VPd₂Ag (P4/mmm) by DFT-r2SCAN → atomic volume 15.0 Å^3/atom
BaAu₂SnTe₄ (I222) by DFT-r2SCAN → atomic volume 35.6 Å^3/atom
Sb2S2Se (R-3m), -2.25% biaxial strain in the (0001) plane by HSE06+D3 → atomic volume 24.7 Å^3/atom
HfTiCu (P4/nmm) by MACE-MPA-0 (machine-learned potential) → atomic volume 17.2 Å^3/atom